Simulation summary

Li18CaMg2Hf6Zr6N24 (P-3m1, No. 164) / DFT-HSE06 / calculated band gap 2.00 eV